According to HSE06, IrAu2 (I4/mmm) has a magnetic moment per atom of 0.40 μB per atom. According to PBEsol, MnNiO2 (Cmmm) (keeping the MgNiO2 lattice) has a magnetic moment per atom of 1.08 μB per atom. According to BLYP, Mn3FeNi2 (P4/mmm) ((110) biaxial strain, ε = +1.5%) (remark: doubtful: the cells may be in different spin or electronic states, so their differences needn't come from the stated change) has a magnetic moment per atom of 2.02 μB per atom. According to optB88-vdW, Co2Ge2STe3 (R3m) (keeping the Sn2Ge2STe3 lattice) has a magnetic moment per atom of 0.17 μB per atom. At the PBEsol level, W3Mn (Fm-3m) shows a magnetic moment per atom of 0.17 μB per atom. According to OFR2, MnCoGa (I4mm) has a magnetic moment per atom of 1.60 μB per atom. At the LDA level, NdHI2 (P63/mmc) shows a magnetic moment per atom of 0.75 μB per atom. According to MS0, CeNiO3 (R-3c) has a magnetic moment per atom of 0.11 μB per atom. At the LDA level, Co2B (I4/mcm) shows a magnetic moment per atom of 0.57 μB per atom. Experimentally, it has a saturation moment per atom of 0.507 μB (Al2Cu type, bulk magnetic measurements). According to SCAN+rVV10, NbCo5 (Cmmm) has a magnetic moment per atom of 1.10 μB per atom. According to vdW-DF-C09, Ag2FeSiS4 (Fmm2) has a magnetic moment per atom of 0.00 μB per atom. According to r²SCAN+SOC, BaCrO3 (Pm-3m) (keeping the BaMoO3 lattice) has a magnetic moment per atom of 0.40 μB per atom. At the HSE06 level, Ti2MnFeRu4 (I4/mmm) shows a magnetic moment per atom of 0.92 μB per atom. At the PBEsol level, CoPd2Al3 (P4/mmm) shows a magnetic moment per atom of 0.06 μB per atom. According to AM05, FeIr3 (P4/mmm) ((110) biaxial strain, ε = +1.2%) has a magnetic moment per atom of 0.00 μB per atom. At the HISS level, MnGaSn (I4mm) ((001) plane strained biaxially by +1.5%, remaining dimensions unchanged) shows a magnetic moment per atom of 0.00 μB per atom.